Calculated properties

(21-32)-twin boundary in WC-prototype TaN
functional: DFT-PBEsol
remark: not checked against measurements
grain boundary energy: 3.460 J/m2

the Σ25 (430)[001] symmetric tilt grain boundary in rock-salt TiN
functional: RPBE
remark: not checked against measurements
grain boundary energy: 1.648 J/m2